Calculated properties

- silicon, vacancy adjacent to a substitutional As atom, charge 0, spin 1/2, about Cs symmetry, nucleus: Si with 4 Si at 2.35 to 2.36 Å, 3.83 Å from the atom with the most spin, mean of 2 alike: DD-PBE0 on HSE06 geometries site spin magnetisation (Voronoi-cell integration) 0.037 electrons